Computed values

spinel cobalt ferrite in Fd-3m, cubic | r2SCAN+U | total magnetic moment per atom: 1.0 μB per atom [observed: saturation moment per atom 0.529 μB (spinel, 0 K)]
Y2PdSi3 in Fmmm | r²SCAN | real part of the dielectric function at 633 nm: 7.0 | imaginary part of the relative permittivity at 633 nm: 19
KGaW2O8 in P-3m1 | r²SCAN | ΔE_f: -2.3 eV/atom
ZnHgCs2F6 in Fm-3m, cubic | HSE | computed direct band gap: 3.76 eV | computed energy gap including spin-orbit interaction: 3.71 eV | computed smallest direct gap including spin–orbit coupling (SOC): 3.71 eV
Zn6AuCu3 in P2_1/m, monoclinic | r²SCAN | (ρλ)_max (worst transport axis): 11.6 ×10⁻¹⁶ Ω m²
BaZrV2O8 in P-3m1 | r²SCAN | shear modulus of elasticity: 29.7 GPa | elastic modulus (E): 78.1 GPa | Poisson's ratio ν: 0.31 | calculated density: 3.80 g/cm3 | modulus of hydrostatic compression: 68.3 GPa | elastic anisotropy index Aᵁ: 0.93
Sb2Te3 in Fdd2 | r2SCAN+rVV10 | DOS at E_F: 0.040 per eV per atom
Sn4NbTa in I4/mcm, tetragonal | r²SCAN | magnetic polarization J: 0.026 T | spin polarization ratio at the Fermi level: 31 %
BiSnIn4 in Pmmn, orthorhombic | r²SCAN | real part of the dielectric function at 633 nm: -35 | imaginary part of the relative permittivity at 633 nm: 23
Zn2ZrGe2 in Cmcm, orthorhombic | r²SCAN | perceptual lightness L*: 82 | CIE a*: -1 | b* (CIELAB color): 1 | C*: 2
Au2Hf4CN in P-3m1, trigonal | r²SCAN (remark: metallic, and in good metals electrons carry most of the heat) | ratio of bulk modulus to shear modulus: 2.43 | longitudinal wave velocity: 4.35 km/s | S-wave velocity V_S: 2.24 km/s | mean sound speed: 2.51 km/s | θ_Debye: 296 K | lower limit of lattice thermal conductivity: 0.77 W m⁻¹ K⁻¹
Ca2CoC in I-42d | r²SCAN | modulus of the cobalt nuclear quadrupole coupling e²Qq/h: 87.5 MHz | position of the highest-frequency peak in the cobalt NQR spectrum: 18.8 MHz | C-site V_zz: -4.22 ×10²¹ V/m² | EFG asymmetry (C): 0.02